First-principles data

[SCAN] YScNb2Ge2 (space group P4mm): density of states N(E) averaged over approximately EF ± 0.4 eV = 0.750 states/eV per atom
[DFT (r2SCAN)] MoPd6Al (space group P4/mmm), lead at the aluminum position (PbAl), site fraction 1/4 (remark: doubtful: it includes the strain energy of another functional's geometry): ΔE_sub = 1.70 eV
[DFT (PBEsol)] In2HfO5(001) slab (space group Cmcm), 10.7 Å slab: valence band maximum below the vacuum level = 6.18 eV
[hybrid DFT (HSE06)] KRbZrCl4Br2 (space group I-4): calculated band gap Eg = 4.61 eV
[DFT (r2SCAN)] YGe2NbO6(010) slab (space group Amm2), 9.3 Å slab: valence band maximum below the vacuum level = 6.50 eV
[DFT (r2SCAN)] ferrous chromite (FeCr2O4) (space group Cmcm): density of states N(E) averaged over approximately EF ± 0.4 eV = 0.209 states/eV per atom, maximum local spin moment = 3.583 μB
[DFT (r2SCAN)] CsBeCl3(110) slab (space group C2/m), 7.0 Å slab: surface energy γ = 0.13 J m⁻²
[DFT-LDA] ZrTi3Se8 (space group P-3m1): density of states N(E) averaged over approximately EF ± 0.4 eV = 0.350 states/eV per atom
[SOGGA] AuBi2Te(11-20) slab (space group R-3m), 6.3 Å slab: surface energy γ = 0.53 J m⁻²
[DFT-LDA] SnGeS3 (space group P21/c), two-dimensional (2D) nanosheet, 2-layer stack: electron affinity = 3.94 eV
[DFT (PBEsol)] Ba8RhAu2Cu (space group P2/m), neutral Cu interstitial, 24-atom cell, from the pure elements: defect formation energy = 0.62 eV
[DFT (r2SCAN)] MnFe4PtNi4 (space group P4mm) (remark: doubtful): formation energy from the elements = -0.15 eV per atom
[EV93] Zr2CuSi4(001) slab (space group Cmcm), 7.3 Å slab: density of states N(E) averaged over approximately EF ± 0.2 eV = 0.438 states/eV per atom
[MACE-MPA-0 (machine-learned potential)] Y4ZnGa3 (space group Pmm2), tin at the gallium position (SnGa) (site 3 of 3), site fraction 1/12: ΔE_sub = -0.22 eV
[r2SCAN+SOC] CaPd3Au2 (space group P6/mmm), Cd substituting for Ca, 1 in 6: density of states N(E) averaged over approximately EF ± 0.4 eV = 0.546 states/eV per atom
[DFT (r2SCAN)] Cs5AgO2Te (space group P4/mmm), neutral Ag vacancy, 36-atom cell: net μ_spin per cell = 1 μB, maximum local spin moment = 0.310 μB
[PET-MAD-S 1.6 (machine-learned potential)] V4Al5Ga (space group P-1): transverse wave speed cT in a polycrystalline solid = 4.327 km s⁻¹, Debye temperature ΘD from the average sound velocity = 586.0 K
[DFT (r2SCAN)] Rb2Cd2SSe2 (space group C2/m), neutral S-on-Se antisite, 28-atom cell, from the pure elements: defect formation energy = 0.02 eV
[r2SCAN+D3(BJ)] SnPt3Se8 (space group P-3m1): lattice parameter a = 3.750 Å, unit-cell parameter c = 21.98 Å
[r2SCAN+D3(BJ)] CaPd2In7 (space group I4/mmm), neutral missing indium atom (VIn) (5-fold site), calculated in a cell of 30 atoms: density of states N(E) averaged over approximately EF ± 0.4 eV = 0.383 states/eV per atom
[hybrid DFT (HSE06)] La2AgCu3As4 (space group P-4m2), neutral missing arsenic atom (VAs) (site 3 of 3), supercell size: 30 atoms, reference: pure elements (remark: doubtful: it includes the strain energy of another functional's geometry): defect formation energy = 2.37 eV
[DFT (PBEsol)] MgZrRuRh (space group F-43m): formation energy from the elements = -0.52 eV per atom
[DFT (PBEsol)] Ta3CN2 (space group P-6m2), silicon at the carbon position (SiC), 12.5% Si doping: density of states N(E) averaged over approximately EF ± 0.4 eV = 0.427 states/eV per atom
[hybrid DFT (HSE06)] MoCr8 (space group I4/mmm): density of states N(E) averaged over approximately EF ± 0.2 eV = 0.423 states/eV per atom